First-principles data

Q: What does r²SCAN give for monoclinic yttrium rhodium arsenide Y3Rh7As4 (C2/m, No. 12)?
A: The Y 4d projected DOS at the Fermi level (states/eV per Y atom) is 0.41, the Rh 4d projected DOS at the Fermi level (states/eV per Rh atom) is 0.71, the As 4s projected DOS at the Fermi level (states/eV per As atom) is 0.019 and the As 4p projected DOS at the Fermi level (states/eV per As atom) is 0.36.

Q: What does r²SCAN give for tetragonal rhodium copper zinc boride Rh5CuZn2B2 (P4/mbm, No. 127)?
A: The Rh 4d projected DOS at the Fermi level (states/eV per Rh atom) is 0.53, the Cu 3d projected DOS at the Fermi level (states/eV per Cu atom) is 0.31, the Zn 3d projected DOS at the Fermi level (states/eV per Zn atom) is 0.007 and the B 2p projected DOS at the Fermi level (states/eV per B atom) is 0.12.

Task: estimate the r²SCAN result for NiRhCuSb (F-43m).
Answer: Ni 3d projected DOS at the Fermi level (states/eV per Ni atom) 0.73, Rh 4d projected DOS at the Fermi level (states/eV per Rh atom) 0.80, Cu 3d projected DOS at the Fermi level (states/eV per Cu atom) 0.12, Sb 5s projected DOS at the Fermi level (states/eV per Sb atom) 0.053 and Sb 5p projected DOS at the Fermi level (states/eV per Sb atom) 0.42

Task: estimate the r²SCAN result for tetragonal CoPd6Ag intermetallic (P4/mmm, No. 123).
Answer: Co 3d projected DOS at the Fermi level (states/eV per Co atom) 0.69, Pd 4d projected DOS at the Fermi level (states/eV per Pd atom) 1.08 and Ag 4d projected DOS at the Fermi level (states/eV per Ag atom) 0.090

Q: What does r²SCAN give for orthorhombic cobalt palladium arsenide CoPd3As2 (Ibam, No. 72)?
A: The Co 3d projected DOS at the Fermi level (states/eV per Co atom) is 0.72, the Pd 4d projected DOS at the Fermi level (states/eV per Pd atom) is 0.22, the As 4s projected DOS at the Fermi level (states/eV per As atom) is 0.049 and the As 4p projected DOS at the Fermi level (states/eV per As atom) is 0.32.

Task: estimate the r²SCAN result for hexagonal Hf3Ti2In3 intermetallic (P6_3/mcm, No. 193).
Answer: Hf 5d projected DOS at the Fermi level (states/eV per Hf atom) 0.94, Ti 3d projected DOS at the Fermi level (states/eV per Ti atom) 0.85, In 5s projected DOS at the Fermi level (states/eV per In atom) 0.005 and In 5p projected DOS at the Fermi level (states/eV per In atom) 0.12

Q: What does r²SCAN give for orthorhombic ZrAgInGa intermetallic (Pmmm, No. 47)?
A: The Zr 4d projected DOS at the Fermi level (states/eV per Zr atom) is 0.78, the Ag 4d projected DOS at the Fermi level (states/eV per Ag atom) is 0.057, the In 5s projected DOS at the Fermi level (states/eV per In atom) is 0.019, the In 5p projected DOS at the Fermi level (states/eV per In atom) is 0.18, the Ga 4s projected DOS at the Fermi level (states/eV per Ga atom) is 0.016 and the Ga 4p projected DOS at the Fermi level (states/eV per Ga atom) is 0.13.

Q: What does r²SCAN give for hexagonal zirconium nickel phosphide Zr6Ni20P13 (P-6, No. 174)?
A: The Zr 4d projected DOS at the Fermi level (states/eV per Zr atom) is 0.63, the Ni 3d projected DOS at the Fermi level (states/eV per Ni atom) is 0.51 and the P 3p projected DOS at the Fermi level (states/eV per P atom) is 0.23.